We ran r²SCAN+rVV10 on the hexagonal GaN (10-10)/orthorhombic AlInN2 (010) [wurtzite (10-10)] interface and found that its work of separation is 3.75 J/m², its shortest distance across is 1.96 Å and its interface dipole is 0.524 eV.

We ran r²SCAN+rVV10 with HSE06 band edges on orthorhombic YAlO3 (001) grown on perovskite GdGaO3 (100) (remark: 4f levels left out) and found that its valence offset (film less substrate) is -0.00300 eV and its conduction offset (film less substrate) is 1.53 eV.

When the tetragonal SnO (001)/rhombohedral LaAlO3 (01-12) interface is calculated with r²SCAN+rVV10, the shortest distance across is 2.26 Å.

When a bilayer with In2Se3-oct on top of GaSe is calculated with HSE06 with r²SCAN's spin-orbit shift, the computed lower sheet's gap is 2.98 eV and the computed upper sheet's gap is 1.50 eV.

When monoclinic La2Y2O7 (space group C2/m) is calculated with DFT-r2SCAN, the shear modulus is 50 GPa and the Young's modulus is 134 GPa.

When the cubic CuCl (100)/orthorhombic AlGaN2 (100) [wurtzite (11-20)] interface is calculated with r²SCAN+rVV10, the work of separation is 1.32 J/m², the shortest distance across is 1.88 Å and the interface dipole is -0.231 eV.

We ran HSE06 with spin–orbit coupling on In0.4375Ga0.5625As0.625P0.375/Al0.4375Ga0.5625As on GaAs(001) and found that its electron barrier from the first layer into the second is 0.521 eV, its hole barrier from the first layer into the second is 0.194 eV, its computed first layer's gap is 1.20 eV and its computed second layer's gap is 1.92 eV.

We ran r²SCAN+rVV10 on the rhombohedral CdCl2 (0001)/rhombohedral SbI3 (0001) interface and found that its work of separation is 0.174 J/m², its shortest distance across is 3.65 Å and its interface dipole is -0.0288 eV.